Ca5AgSn4 in P4/mmm by DFT (r2SCAN) → nearest neighbours (Ca–Ag) 3.17 Å, nearest neighbours (Ca–Sn) 3.30 Å